Simulation summary

Measurements on ZnSe (F-43m) find a density of 5.27 g/cm³ (Irtran 4). According to DFT-PBEsol, ZnSe (zinc monoselenide) in P6₃/mmc, #194 has a density of 5.390 g/cm³, a mean distance to the nearest neighbour of 2.410 Å, a lattice constant a of 4.174 Å, a lattice constant c of 5.896 Å and a mean distance from the Se site to its 3 nearest neighbours of 2.410 Å.
In experiments on In2Te3 (F-43m), the density is 5.8 g/cm³. According to r²SCAN+D3(BJ), In₂Te₃ (indium sesquitelluride) in P3m1, #156 has a density of 5.534 g/cm³, a mean distance to the nearest neighbour of 2.783 Å, a lattice constant a of 4.475 Å, a lattice constant c of 10.60 Å and a shortest distance from In to another atom of 2.627 Å.